We ran DFT-PBEsol on BaCaMg (space group I4mm) (under biaxial strain of -1% in the (110) plane) and found that its density of electronic states g(E) within roughly 0.2 eV on either side of the Fermi level is 1.060 states/eV per atom, its average Fermi velocity is 3.258 10⁵ m/s, its strain energy is 0.967 meV/atom and its direction-averaged in-plane stress σ_ip (positive for tension) is -0.434 GPa. We ran rev-vdW-DF2 on CuMgO2 (space group Cmme) and found that its density of electronic states g(E) within roughly 0.2 eV on either side of the Fermi level is 0.252 states/eV per atom.